Calculated properties

The point defect Ge(N) in beta-silicon nitride (charge +2, spin 1/2, on the N site with 3 Si at a mean 1.73 Å, about C1 symmetry, nucleus: N with 3 Si at 1.68 to 1.75 Å, 3.24 Å from the atom with the most spin) was studied in hybrid DFT (HSE06) (remark: this charge is never the stable one), where its principal component of A(¹⁴N) with the smallest absolute value equals 3.56 MHz, its intermediate-magnitude principal value of the ¹⁴N hyperfine tensor equals 3.73 MHz, its ¹⁴N HFC tensor principal value of greatest magnitude equals 11.0 MHz and its core-polarization contribution to the ¹⁴N isotropic hyperfine coupling constant equals -2.29 MHz.